DFT results

germanium-doped Hf0.5Zr0.5O2 in the polar Pca2_1 phase, Ge on 18.8% of cation sites, cell relaxed to zero stress, single Hf13Zr13Ge6O64 SQS, all units switched together through Pbcm, oxygen penetrating the cation planes by r2SCAN+rVV10 (remark: the polar phase is strongly distorted) -> cell volume per cation at the saddle point 31.71 Å³, calculated band gap (at the transition state) 3.60 eV
La/Ti co-doped ZrO2 (12.5/6.25 cat.%, antipolar o-phase, Pbca) with 3.12% of its O sites vacant for charge balance, zero stress, one Zr26La4Ti2O62 special quasirandom structure (SQS) by r2SCAN+rVV10 -> V per cation 34.86 Å³